First-principles data

orthorhombic Ca2In [#63] by optB88-vdW (remark: doubtful: it includes the strain energy of another functional's geometry) → structural energy difference relative to the P-62m form 82.27 meV/atom
Ca4SnSiO8 [Cmmm], on the lattice of Ca4SiGeO8 by DFT-HSE06 (remark: doubtful: two programs disagree under PBEsol) → calculated minimum direct band gap 6.058 eV
c-boron nitride, -2% biaxial strain in the (111) plane by DFT (LDA) → elastic strain energy 16.57 meV/atom, avg. in-plane stress (+ = tension) -23.74 GPa
trigonal Co6NiSi2Ta2 [#156] by SevenNet-l3i5 (machine-learned potential) (remark: without LO-TO splitting) → highest Γ-point phonon frequency 350 cm⁻¹
rhombohedral Cd2MgSe5Sn2 [#166], R-3m order with 20% unlike pairs by DFT-r2SCAN → density 6.037 g/cc, average nearest-neighbor distance 2.871 Å, unit-cell edge length a 4.086 Å, length of lattice vector c 100.6 Å
Fe2Cr3O12 [P21/c] by DFT-r2SCAN (remark: not the ground state) → Cr-site bond length averaged over the 4 nearest neighbours 1.640 Å
tetragonal CoGeRh2 [#139] by AM05 → mean density of states in a window of roughly ±0.2 eV centred on EF 1.014 states/eV per atom, Fermi velocity averaged over the Fermi surface 2.623 10⁵ m/s, spin polarisation in the vicinity of the Fermi level -43.90 %, maximum local spin moment 1.631 μB
rhombohedral AsK2PPb2 [#160] by r2SCAN+rVV10 → electron effective mass m* 0.19 m_e